Simulation summary

formula	space group	system	method	remark	result
Rh(hfac)(CO)2 adsorbed on Rh(211) precovered with 5.6 Al per nm²	-	1.78 nm² cell, hfac: hexafluoroacetylacetonate	optB88-vdW//rev-vdW-DF2	the same calculation in rev-vdW-DF2 missed its lab check on clean surfaces; it may split as it lands	adsorption energy (negative values indicate binding) -5.57 eV
reaction Hf(CpH)Cl2* → HfCl2* + CpH* on Hf/N-terminated HfN(100)	-	-	optB88-vdW//rev-vdW-DF2	the same calculation in rev-vdW-DF2 missed its lab check; only an estimate, as no saddle converged	transition-state energy relative to the adsorbed reactant 0.86 eV
Nb5 cluster on Pt(111)	-	unreacted with the surface	PBEsol	the same calculation in r2SCAN+rVV10 missed its lab check	flat-lying to heaped or upright conversion energy 0.99 eV
hafnium oxide	Pca2_1	Sc_Hf-Si_Hf associate, charge -2, spin 1/2, about C1 symmetry, nucleus: O with 1 Si at 1.69 Å, 1 Sc at 2.13 Å and 1 Hf at 2.17 Å, 1.69 Å from the atom with the most spin	HSE06	the electron may be partly the host's own; the sign means little, as η is near 1	¹⁷O quadrupole coupling constant -3.04 MHz; EFG asymmetry parameter η 0.98
ion-pair channel Ge(allyl)Cl3 + e⁻ → GeCl3⁻ + allyl⁺ + e⁻ in the gas phase	-	-	CCSD(T)//ωB97X-D3(BJ)	not checked against measurements	thermodynamic threshold (T = 0 K) 7.05 eV
La on Si's site near the interface of SiO2 on the polar faces of 4H-SiC	-	0.9 Å into the 4H-SiC from interface 2, the C face, (000-1), of 4H-SiC against SiO2, at a site bonded to 4 C	TASK	one site in one model; includes a wider rearrangement of the stack	E(+1/0) − E_V in terms of the 4H-SiC valence band edge 0.65 eV; E(0/-1) − E_V in terms of the 4H-SiC valence band edge 1.62 eV
gaseous SeCl(NiPr2)⁺	-	doublet, cation of: chloro(diisopropylamido)selenium	ωB97X-D3(BJ)	the ion is at best metastable	Se–Cl distance 2.106 Å; Se–N distance 1.772 Å; θ(Cl–Se–N) 102 °
amorphous InGaZnO_x (In/Ga/Zn molar ratio 1/2/1)	-	H atom (neighbours Ga at 1.61 Å (which has 3 O), In at 2.00 Å (5 O); nearest O at 2.59 and 2.68 Å) at an O vacancy holding one H (charge +1; as H on metal; the missing O was bonded to 1 In and 2 Ga; nearest metals Ga at 1.9 Å, In at 2.1 Å, Ga at 2.4 Å, Zn at 2.8 Å and In at 3.6 Å)	r2SCAN	such values missed their lab check, which had only other elements; a learned potential made the glass	²H quadrupole coupling C_Q (eQV_zz/h) 0.075 MHz; EFG asymmetry parameter η 0.32
Ni grown on Ni(111) by thermal ALD with NiCp(NO) as the precursor and NH3 then H2 as sequential co-reactants	-	doses: 10 Pa for 2 s then 100 Pa for 10 s then 100 Pa for 10 s, with 5 s purges	a mean-field microkinetic model on r2SCAN+rVV10//rev-vdW-DF2 (worse than guessing on published processes)	this model missed its lab check; the model has no sink for the precursor's carbon, so any that stays limits growth; the window has gaps	T_low of the atomic layer deposition window, scanned from 50 to 400 °C 150 °C
rearranged form of amorphous Si3N4 with NH2 and NH	-	one impact of a neutral 5 eV O atom, incident along the normal, on a line that passes 1.12 Å from N 4.2 Å below the top and 0.41 Å from Si 5.2 Å below the top, slab at 0 K, depths below the host's highest atom, negative above it	r2SCAN molecular dynamics	one trajectory, not a mean; a learned potential made the glass	projectile depth position (t = 266.9 fs) 4.00 Å
bare rutile SnO2(110)	-	ordered monolayer of the phosphonic acid C7H9O3P (R-PO(OH)2 → RPO3H* + H*, R = benzyl, H* on a surface anion)	BEEF-vdW on rev-vdW-DF2 geometries	not checked against measurements; sensitive to the slab's thickness; a small difference, which magnifies errors; at one density or more, not every molecule is bonded to the surface; at one density or more, a proton has passed between the heads, so the equation gives their average form	energy change per molecule added on taking the packing density from 3.11 to 4.66 per nm² (negative if energy is released) -0.8 eV
bixbyite indium oxide	Ia-3	Sn_In-v_In associate, on the In site with 6 O neighbours at a mean 2.18 Å and the In site with 6 O neighbours at a mean 2.19 Å, net spin 2 μB at charge +2 and 1 μB at charge +1	r2SCAN	one charge would lose its carrier to a band; from an extrapolated curve; such values missed their lab check	Franck–Condon energy E_FC in final charge state +2, from the ground-state geometry of initial charge state +1 0.43 eV; electron–phonon coupling strength (Huang–Rhys factor) in charge state +2, from the geometry of charge state +1 12
TiN(001)/monoclinic HfO2(010)/TiN(001) capacitor	-	Hf atom (bonded to 6 O at 1.97 to 2.48 Å and 1 N at 2.54 Å; bonded to the added O; 2.6 Å into the monoclinic HfO2(010) from the electrode's outer plane) at interstitial O (4.1 Å into the monoclinic HfO2(010) from the electrode's outer plane) in a stack	r2SCAN ΔSCF	atoms' shifts narrowly missed their lab check; one small model of the interface; the stack has a lower, rebuilt form; includes a wider rearrangement of the stack; atoms move off their sites; a final state screened by an electron from the metal, up to 1 eV under the poorly screened one; the oxide's binding energies are probably too high	E_B^F(Hf 4f, solid) − E_B^V(Hf 4f, HfF4 gas) -8.42 eV
ordered Ga0.25Al0.75P	P-43m	point defect Hf_Al, an ordered alloy	DD-RSH-CAM	-	nearest-neighbour Hf–P distance, charge state +1 2.51 Å; distance of the Hf atom from the lattice site, charge +1 0.02 Å; nearest-neighbour Hf–P distance, charge state 0 2.51 Å; distance of the Hf atom from the lattice site, charge 0 0.01 Å
titanium disilicide	P6_222	C40 structure, in shear on (0001) along [01-10], other stresses relaxed	RPBE	-	Cauchy shear stress at 1.4% shear strain 1.25 GPa; Cauchy shear stress at 3.5% shear strain 3.10 GPa; Cauchy shear stress at 7% shear strain 6.04 GPa; Cauchy shear stress at 10.5% shear strain 8.57 GPa; Cauchy shear stress at 14% shear strain 10.4 GPa; Cauchy shear stress at 17.5% shear strain 11.5 GPa
amorphous SiO2 with 1.4 free OH groups per square nanometre	-	reaction Si(OiPr)4* + 4 H* (on O) → Si vacancy holding 4 H + Si(OiPr)4(g) at a top Si atom (originally bonded to 4 O), 1.45 nm² cell	HSE06-D3(BJ)//r2SCAN+rVV10	not checked against measurements; a state may be metastable; another Si also takes a fifth neighbour, which the equation doesn't show; one patch of a glass that a learned potential made; the site is in a strained three-membered ring; the surface is metastable, as it has a lower form	desorption energy of the volatile etch product 1.35 eV
one Ir atom adsorbed on the Al(111) slab with an applied equibiaxial tensile strain of 1.5%	-	-	r2SCAN+rVV10	the adatom is metastable, as it's lower once it enters or rearranges the surface; it's partly embedded in the top layer	adatom–surface-atom exchange energy -1.807 eV
amorphous In-Ga-Zn oxide (In:Ga:Zn = 1:3:2)	-	O atom (bonded to 2 Ga and 1 Zn; 1.76 Å from the defect) at interstitial H (charge +1; as a hydroxyl; nearest metals Ga at 2.4 Å, In at 2.5 Å, In at 2.5 Å, Zn at 2.7 Å and Ga at 2.9 Å)	r2SCAN	such values missed their lab check; a learned potential made the glass	¹⁷O quadrupolar coupling constant C_Q 4.45 MHz; EFG asymmetry parameter η 0.55
a shorted capacitor of polar (Pca21) Hf0.5Zr0.5O2 (001) between Ti-ended TiN(111) electrodes	-	8 cation planes thick, ordered alloy, rock-salt TiN strained to fit the film, abrupt single-domain model, polarization counted from cubic fluorite, with Pt in place of the metal of the electrode's first plane at its top interface, at the bottom electrode	RPBE on r2SCAN+rVV10 geometries	the same calculation in r2SCAN+rVV10 missed its lab check; an electrode reconstructed; includes any change in the interface's bonding	n-type Schottky barrier for P away from the electrode relative to P toward it 0.52 eV
ordered Hf0.5Zr0.5O2	Pc	Ga_Hf-La_Zr associate, polar orthorhombic phase, Hf and Zr in alternate (001) planes, charge -1, spin 1/2, about C1 symmetry, nucleus: Ga with 5 O at 1.89 to 2.10 Å, part of the defect, 2.69 Å from the atom with the most spin	HSE06	this charge is never the stable one	⁶⁹Ga quadrupolar coupling constant C_Q 15.3 MHz; EFG asymmetry parameter η 0.70; Voronoi spin population of the atom -0.005 electrons; s-orbital spin population in the atom's PAW sphere -0.002 electrons; p contribution to the site's PAW-sphere spin magnetisation -0.004 electrons
bare monoclinic-phase ZrO2 (-111) substrate	-	I atom (bonded to Zr of the surface) of intact adsorbed SiH2I2, coverage 0.75 per nm²	r2SCAN+rVV10	partly dissociated, with a bond stretched by over 18%; at best metastable, as a reacted form is lower	distance from adsorbate I to the bonded surface Zr atom 3.01 Å; z coordinate relative to the highest non-hydrogen atom of the slab without adsorbate 1.4 Å
hydrogen interstitial (H_i) in a-In-Sn-Zn-O with In:Sn:Zn = 4:1:1	-	-	HISS	a learned potential made the glass; leaves out levels buried in the valence band	σ_sites of the occupied KS H level, charge -1 0.16 eV
gas-phase conversion of B(CH3)3 to BBr(CH3)2 via protonolysis by HBr with release of CH4	-	-	PBE0-D3(BJ)//ωB97X-D3(BJ)	the same calculation in ωB97M-V missed its lab check on activation energies	298 K activation enthalpy for the singlet channel measured from the separated-reactant asymptote 48.8 kJ mol⁻¹
clean (110) surface of tungsten	-	surface W atom (bonded to 10 W, and to N of the adsorbate; 0.1 Å above the adsorbate-free surface's top heavy atom; one of 4 alike) beside the adsorbed product of the step Ti(NMe2)3* → Ti(NMe2)2* + NMe2* (earlier: Ti(NMe2)4 dissociates at its bond to NMe2), coverage 0.88 per nm²	PBEsol ΔSCF on r2SCAN+rVV10 geometries	its lab check passed, but had no case like this; the product may have lower forms	binding energy of the W 4f7/2 photoemission line (zero at the Fermi level, calibrated using one measured line) 31.23 eV; binding energy offset of the tungsten 4f7/2 photoemission peak from the substrate's own peak -0.16 eV